Computed values

r2SCAN predicts that SrIn<sub>5</sub>O<sub>8</sub> (F-43m) has a density of electronic states g(E) within roughly 0.4 eV on either side of the Fermi level of 0.090 states/eV per atom.

r²SCAN+D4 gives AgAlSe<sub>2</sub> (Amm2) a density of electronic states g(E) within roughly 0.4 eV on either side of the Fermi level of 0.134 states/eV per atom.